GaInZnSe2S2 [P1] was studied in DFT-r2SCAN, where its polaron-renormalised hole mass equals 1.2 m_0.
Within DFT-r2SCAN, AuTi4SiN2 [P-6m2] is found to have an EFG V_zz (Au) of -31.3 ×10²¹ V/m², an EFG asymmetry parameter η at the Au site of 0.00, an Au NQCC (absolute value) of 414 MHz and a highest Au NQR frequency of 207 MHz.
Within r2SCAN+rVV10, Y5CTe4 [I4] is found to have a C33 of 103 GPa.
Ni4Co3Hf2 [Fmmm] was studied in r2SCAN+SOC, where its magnetocrystalline anisotropy energy per unit volume equals 1.20 MJ/m³ and its magnetic anisotropy energy (MAE) equals 0.28 meV per magnetic atom.
Within r2SCAN+U, HgMnSe2O8 [C2/m] is found to have an EFG V_zz (Hg) of -30.4 ×10²¹ V/m², an EFG asymmetry parameter η at the Hg site of 0.34, a Hg NQCC (absolute value) of 284 MHz and a highest Hg NQR frequency of 145 MHz.
The O_i defect in TlKO2 [R-3m] was studied in DFT-HSE06, where its (+2/+1) CTL above the VBM equals 0.12 eV and its (+2/+1) CTL below the CBM equals 1.96 eV.
Within r2SCAN+rVV10 with HSE06 band edges, trigonal SrMg2Bi2 (0001) contacted by L12 ScRh3 (111) (remark: this method failed a lab check: a barrier's change between two metals on one substrate) is found to have a Schottky barrier to the valence band of 0.24 eV.
half-Heusler BiRhTi was studied in HSE06+SOC, where its undoped electrical conductivity over relaxation time at 600 K equals 0.00013 ×10¹⁸ per Ω m s and its undoped electrical conductivity over relaxation time at 900 K equals 0.011 ×10¹⁸ per Ω m s.
Al6AgCa [P4/mmm] was studied in DFT-r2SCAN, where its electron population outside the atomic regions per formula unit equals 0.57.
Within DFT-r2SCAN, GaPt4Mn3 [I4/mmm] is found to have an EFG V_zz (Pt) of 13.0 ×10²¹ V/m² and an EFG asymmetry parameter η at the Pt site of 0.85.
Within DFT-HSE06, interstitial Ge in PdGeS3 [C2/m] (remark: further charges may be stable) is found to have a (+2/+1) CTL above the VBM of 0.88 eV, a (+2/+1) CTL below the CBM of 1.34 eV, a (+1/0) CTL above the VBM of 1.02 eV and a (+1/0) CTL below the CBM of 1.20 eV.
Sc2(CN2)3 [R-3c] (at 600 K) was studied in DFT-r2SCAN, where its lattice component of thermal conductivity (κ_l) equals 4.4 W m-1 K-1, its κ_L (isotopically pure) equals 4.4 W m-1 K-1, its phonon thermal conductivity κ_ph in grains of size 100 nm equals 3.6 W m-1 K-1, its lattice heat diffusivity equals 1.8 mm²/s and its heat-capacity-weighted anharmonic linewidth (% of frequency) equals 3.9.